DFT results

PBE predicts that Ni3Sb (Pmmn) (-2% uniaxial strain along [001]) has a maximum first-shell Ni–neighbour separation r_max of 2.704 angstrom and a mean lateral strain ε_lat of 0.755 %. LDA predicts that an atomically thin sheet of Nb2SeTe3 (uniaxial Δa/a0 = +0.8%, with a the shortest lattice vector) has a computed bandgap energy of 0.00 eV.